Q: What does DFT (r2SCAN) give for NaGaSi [P63/mmc]?
A: The formation energy is -0.1 eV per atom.

Q: What does DFT (r2SCAN) give for AgAu2CuIn [No. 156]?
A: The formation energy is 0.0 eV per atom.

Q: What does DFT (r2SCAN) give for HfK2NbO6 [No. 225]?
A: The formation energy is -2.7 eV per atom.

Q: What does LAK give for CsLuCdBr6 [P312] (remark: doubtful: it includes the strain energy of another functional's geometry)?
A: The formation energy is -1.9 eV per atom.